Calculated properties

Zn(C2H5)2 on the (110) surface of molybdenum precovered with 3.6 C2H5 species per nm², surface cell area 1.12 nm² / RPBE//rev-vdW-DF2 (remark: the same calculation in rev-vdW-DF2 missed its lab check on clean surfaces; the layer rearranges into a higher form than its reference, and a lower one may exist; an adsorbed state may be short-lived; it may split as it lands) / shift in adsorption energy vs. the clean surface (positive if weaker): 1.00 eV
α-PbO2-structured TiO2 with 4 Ga_Ti and 4 Sb_Ti substitutions in 8 formula units, relaxed to zero stress, lowest-energy configuration sampled / r2SCAN+rVV10 (remark: this method missed its lab check; these methods wrongly put other TiO2 phases below rutile; the α-PbO2-type cell's phonons weren't tested) / E − E_rutile: 39.5 meV per formula unit
ordered Hf0.5Zr0.5O2 (Pc, #7), La substitutional on Zr, polar orthorhombic phase, Hf and Zr in alternate (001) planes, charge +2, spin 3/2, about C1 symmetry, nucleus: Zr with 7 O at 2.01 to 2.26 Å, 2.2 Å from the atom with the most spin / DD-PBE0 on HSE06 geometries (remark: a lower, rearranged state exists; the ground state is unsure; the defect's images may have set the spin's place; the isotropic part lacks core polarization) / b(⁹¹Zr) (axial hf coupling, A∥ = a + 2b): 0.25 MHz
α-cristobalite SiO2(101) terminated by 4.9 non-geminal single silanol groups per nm², reaction O-GaMe2* + NH3 → O-GaMe(NH2)* + CH4 (co-reactant's ligand exchange; following O-H* + GaMe3 → O-GaMe2* + CH4; the grafted Ga is bonded to one O and one OH of the surface), 1.63 nm² surface cell / ωB97M-V//r2SCAN+rVV10 (remark: not checked against measurements) / adsorption energy of the reactant before it reacts (negative values mean binding): -0.97 eV / overall reaction energy, from separated reactants to separated products: -0.27 eV / overall reaction energy at the best site found, separated reactants to separated products: -0.70 eV / reaction energy from separated reactants to adsorbed products, before desorption: -0.42 eV / desorption energy E_des (gaseous product): 0.15 eV
the aqueous equilibrium [Pt(OH)3(H2O)3]⁺ ⇌ [Pt(OH)4(H2O)2] + H⁺ / ωB97M-V/SMD//B3LYP-D4 with 12 explicit outer waters plus a DLPNO-CCSD(T) correction found without them (remark: the same calculation in ωB97M-V/SMD missed its lab check; the method's mean absolute error on like measurements is 1.9 log units) / pK_a at 25 °C: 4.9
reaction TiCpCl2* + AlH3Cl* → TiHCpCl2* + AlH2Cl* on Al-terminated γ-TiAl(110) / harmonic transition-state theory on optB88-vdW//rev-vdW-DF2 (remark: the same calculation in rev-vdW-DF2 missed its lab check on barriers; a bond is so stretched that an adsorbate may be little more than its pieces; the barrier may be far too high, as the path may not begin at the reactant's lowest pose; further bonds break past the saddle) / log10 of the forward reaction rate per site in s⁻¹ at unit coverages and 200 °C: 8.7 / log10 of the forward reaction rate per site in s⁻¹ at unit coverages and 300 °C: 9.4 / log10 of the forward reaction rate per site in s⁻¹ at unit coverages and 400 °C: 9.9 / log10 of the site-normalized backward rate constant in s⁻¹ at unit coverages, 300 °C: 9.3
GSFE-curve midpoint (u/b = 0.5, b = 1/6[11-2]) on (111) in random fcc Cu0.75Ag0.25, local composition same as the bulk alloy (unsegregated) / RPBE on r2SCAN geometries (remark: not checked against measurements) / GSF energy: 106 mJ/m²
polar orthorhombic (Pca21) HfO2 with Ca on 3.12% of the cation sites and compensating vacancies on 1.56% of the O sites, (111) film at -1% biaxial strain, one quasi-random Hf31CaO63 cell / DFT (LDA) (remark: not checked against measurements) / mean static k value at fixed strain: 20.5 / clamped out-of-plane dielectric constant of the film (static): 21.5 / mean optical dielectric constant: 5.10 / static relative permittivity ε_r along the long axis a at constant strain: 18.4 / static dielectric constant along b at fixed strain: 22.1 / low-frequency dielectric constant along [001], the polar axis, at constant strain: 21.1